IGZO (P2/m), H-vacancy pair (Hᵢ–V_O), ordered rows of gallium and zinc, defect charge +1, at the oxygen position 1.88 to 2.15 Å from 2 Ga and 1.97 Å from 2 Zn | r2SCAN | net atomic charge from Bader analysis for one Ga atom 1.8 Å from the center of the defect: 1.80 e | mean QTAIM charge q(Zn) of 2 atoms 2.0 Å from the centre of the defect: 1.27 e | net atomic charge from Bader analysis for one Ga atom 2.5 Å from the center of the defect: 1.88 e | net atomic charge from Bader analysis for one O atom 2.5 Å from the center of the defect: -1.29 e | mean QTAIM charge q(O) of 2 atoms 2.7 Å from the centre of the defect: -1.29 e | net atomic charge from Bader analysis for one O atom 2.8 Å from the center of the defect: -1.30 e
methylated a-SiO₂ (SiOCH model) with 2.8 Si-CH₃ and 1.4 OH per nm², reaction O-H* + Ru(EtCp)(dmpd) → O-Ru(EtCp)* + Hdmpd (Ru(EtCp)(dmpd) = (2,4-dimethylpentadienyl)(ethylcyclopentadienyl)ruthenium) at a full inhibitor layer of (dimethylamino)trimethylsilane (bound by SiMe3(NMe2) + H* → SiC3H9* + C2H7N; 0.7 per nm²), surface cell area 1.45 nm², p = 10 Pa | transition-state theory on r²SCAN+rVV10 (remark: not checked against measurements; from a constrained structure, not a true saddle; one patch of a glass that a learned potential made; the slab may have a lower form; the top may be a constrained point on the way into the layer; with estimated vibrations) | base-10 logarithm of the per-site net rate in s⁻¹ at 150 °C, assuming no competing reactions: -16.2 | base-10 logarithm of the per-site net rate in s⁻¹ at 250 °C, assuming no competing reactions: -12.5 | base-10 logarithm of the per-site net rate in s⁻¹ at 350 °C, assuming no competing reactions: -10.5